With HSE06 on r2SCAN geometries, we obtain for a Zn atom (bonded to 4 O; 2.81 Å from the defect) at an O vacancy holding one H (charge +1; as H on metal; the missing O was bonded to 2 In and 2 Zn; nearest metals In at 1.9 Å, In at 2.4 Å, Zn at 2.8 Å, Zn at 2.8 Å and Zn at 3.0 Å) in InGaZnO4 quenched into the amorphous state at 270 K ps⁻¹ (remark: such values missed their lab check; a learned potential made the glass) a quadrupole coupling C_Q of ⁶⁷Zn of 19.2 MHz.